First-principles data

Compound  Symmetry  Case  Theory  Result
ZrB12  Fm-3m  +2.4% biaxial strain in the (111) plane, other dimensions held  r²SCAN  mean NN distance 1.790 Å; shortest Zr–neighbor distance in the first coordination shell 2.772 Å; maximum first-shell Zr–neighbour separation r_max 2.807 Å
FePtNi14  Amm2  -1.5% biaxial strain in the (100) plane  MACE-MPA-0 (machine-learned potential)  strain energy 7.487 meV/atom; direction-averaged in-plane stress σ_ip (positive for tension) -7.341 GPa